Computed values

1. heavily zirconium-doped β-Ga2O3 (C2/m) with dopants occupying 4.17% of the gallium sites (1.6×10²¹ atoms/cm³), neutral dopants periodically arranged on C_s sites with 6-fold oxygen coordination, undoped lattice constants from r2SCAN, SOC omitted: TASK on r²SCAN geometries (remark: not checked against measurements) E_V(doped) − E_V(undoped) with the host cores aligned -0.073 eV, spectral weight retained by the valence band edge 93 %, percentage contribution of zirconium to the valence band maximum (VBM) 0.0 %, doping-induced conduction band edge shift (aligned at the host cores) 0.021 eV, fraction of spectral weight preserved at the conduction band edge 96 %, Zr character of the CBM 0.8 %
2. SiGe (F-43m) with N replacing 0.926% of the Si atoms (2.2×10²⁰ cm⁻³), long-range-ordered alloy, regularly spaced neutral dopants, constrained to the pristine r2SCAN cell, no SO coupling: DFT (r2SCAN) (remark: not checked against measurements) E_V(doped) − E_V(undoped) with the host cores aligned -0.017 eV, spectral weight retained by the valence band edge 97 %, percentage contribution of nitrogen to the valence band maximum (VBM) 0.6 %, VBM exchange splitting ΔE_ex (minority − majority) 0.002 eV, doping-induced conduction band edge shift (aligned at the host cores) 0.017 eV, fraction of spectral weight preserved at the conduction band edge 93 %
3. germanium-doped P6₃mc ZnO with 2.08% substitution on the zinc sublattice (8.8×10²⁰ dopant atoms/cm³), periodically repeated neutral dopants, lattice constants fixed at the undoped r2SCAN values, no SOC: LAK on r²SCAN geometries (remark: not checked against measurements) E_V(doped) − E_V(undoped) with the host cores aligned -0.020 eV, spectral weight retained by the valence band edge 89 %, percentage contribution of germanium to the valence band maximum (VBM) 0.0 %, doping-induced conduction band edge shift (aligned at the host cores) -0.142 eV, fraction of spectral weight preserved at the conduction band edge 96 %, Ge character of the CBM 2.8 %
4. GaAs (F-43m) with Zn replacing 1.56% of the Ga atoms (3.4×10²⁰ cm⁻³), periodically repeated neutral dopants, lattice constants fixed at the undoped r2SCAN values, no SOC: DFT (r2SCAN) (remark: not checked against measurements) E_V(doped) − E_V(undoped) with the host cores aligned 0.048 eV, spectral weight retained by the valence band edge 97 %, percentage contribution of zinc to the valence band maximum (VBM) 1.3 %, doping-induced conduction band edge shift (aligned at the host cores) 0.031 eV, fraction of spectral weight preserved at the conduction band edge 99 %, Zn character of the CBM 0.3 %
5. 3C-SiC (space group F-43m) doped with 3.0×10²¹ cm⁻³ Ge occupying 6.25% of the Si sites, periodically repeated neutral dopants, lattice constants fixed at the undoped r2SCAN values, no SOC: HSE06 on r²SCAN geometries (remark: not checked against measurements) E_V(doped) − E_V(undoped) with the host cores aligned 0.015 eV, spectral weight retained by the valence band edge 98 %, percentage contribution of germanium to the valence band maximum (VBM) 2.5 %, doping-induced conduction band edge shift (aligned at the host cores) 0.038 eV, fraction of spectral weight preserved at the conduction band edge 99 %, Ge character of the CBM 4.8 %
6. germanium (space group Fd-3m) with a substitutional antimony concentration of 1.4×10²¹ atoms/cm³ (3.12 at.%), periodic charge-neutral doping, pristine r2SCAN lattice constants, SOC not included, using the L-valley conduction band edge: DFT (r2SCAN) (remark: not checked against measurements) E_V(doped) − E_V(undoped) with the host cores aligned -0.095 eV, spectral weight retained by the valence band edge 99 %, percentage contribution of antimony to the valence band maximum (VBM) 4.5 %, doping-induced conduction band edge shift (aligned at the host cores) -0.087 eV, fraction of spectral weight preserved at the conduction band edge 99 %, Sb character of the CBM 4.3 %
7. β-phase Ga2O3 (C2/m) doped on O sites to Cl/(Cl + O) = 1.67 at.% (9.5×10²⁰ Cl atoms/cm³), periodic array of neutral dopants, site beside 3 Ga (1 of them tetrahedral), at the undoped r2SCAN lattice, no spin-orbit coupling: HSE06 on r²SCAN geometries (remark: not checked against measurements) E_V(doped) − E_V(undoped) with the host cores aligned -0.001 eV, spectral weight retained by the valence band edge 96 %, percentage contribution of chlorine to the valence band maximum (VBM) 1.9 %, doping-induced conduction band edge shift (aligned at the host cores) -0.101 eV, fraction of spectral weight preserved at the conduction band edge 99 %, Cl character of the CBM 0.8 %
8. Si3Ge in the P-4m2 structure with 3.12% substitution of Ge by P (dopant density 3.8×10²⁰ cm⁻³), long-range-ordered alloy, regularly spaced neutral dopants, constrained to the pristine r2SCAN cell, no SO coupling: LAK on r²SCAN geometries (remark: not checked against measurements) E_V(doped) − E_V(undoped) with the host cores aligned -0.027 eV, spectral weight retained by the valence band edge 98 %, percentage contribution of phosphorus to the valence band maximum (VBM) 0.5 %, doping-induced conduction band edge shift (aligned at the host cores) -0.069 eV, fraction of spectral weight preserved at the conduction band edge 93 %, P character of the CBM 5.0 %
9. bulk SiGe (F-43m) in which Ga substitutes for 6.25% of the Si (N_Ga = 1.5×10²¹ cm⁻³), long-range-ordered alloy, regularly spaced neutral dopants, constrained to the pristine r2SCAN cell, no SO coupling: LAK on r²SCAN geometries (remark: not checked against measurements) E_V(doped) − E_V(undoped) with the host cores aligned 0.213 eV, spectral weight retained by the valence band edge 94 %, percentage contribution of gallium to the valence band maximum (VBM) 6.1 %, doping-induced conduction band edge shift (aligned at the host cores) 0.114 eV, fraction of spectral weight preserved at the conduction band edge 98 %, Ga character of the CBM 2.3 %
10. β-phase Ga2O3 (C2/m) doped on Ga sites to Mo/(Mo + Ga) = 2.5 at.% (9.5×10²⁰ Mo atoms/cm³), neutral dopant in a periodic supercell, site coordinated by 6 O, undoped r2SCAN lattice parameters, without SOC: TASK on r²SCAN geometries (remark: not checked against measurements) E_V(doped) − E_V(undoped) with the host cores aligned -0.020 eV, spectral weight retained by the valence band edge 99 %, percentage contribution of molybdenum to the valence band maximum (VBM) 0.1 %, VBM exchange splitting ΔE_ex (minority − majority) 0.008 eV, doping-induced conduction band edge shift (aligned at the host cores) 0.077 eV, fraction of spectral weight preserved at the conduction band edge 98 %
11. InGaZnO4 (R3m) with Zr on 11.1% of the Zn sites (1.4×10²¹ cm⁻³), crystal with Ga and Zn in separate layers, periodic array of neutral dopants, at the undoped r2SCAN lattice, no spin-orbit coupling: LAK on r²SCAN geometries (remark: not checked against measurements) E_V(doped) − E_V(undoped) with the host cores aligned -0.205 eV, spectral weight retained by the valence band edge 68 %, percentage contribution of zirconium to the valence band maximum (VBM) 0.3 %, doping-induced conduction band edge shift (aligned at the host cores) -0.029 eV, fraction of spectral weight preserved at the conduction band edge 98 %, Zr character of the CBM 0.7 %
12. H-substituted R3m InGaZnO4 (O-site fraction 1.56%, dopant density 7.7×10²⁰ cm⁻³), crystal with Ga and Zn in separate layers, periodic array of neutral dopants, site beside 1 Ga and 3 Zn, at the undoped r2SCAN lattice, no spin-orbit coupling: DFT (r2SCAN) (remark: not checked against measurements) E_V(doped) − E_V(undoped) with the host cores aligned -0.056 eV, spectral weight retained by the valence band edge 86 %, percentage contribution of hydrogen to the valence band maximum (VBM) 0.0 %, doping-induced conduction band edge shift (aligned at the host cores) 0.100 eV, fraction of spectral weight preserved at the conduction band edge 95 %, H character of the CBM 1.4 %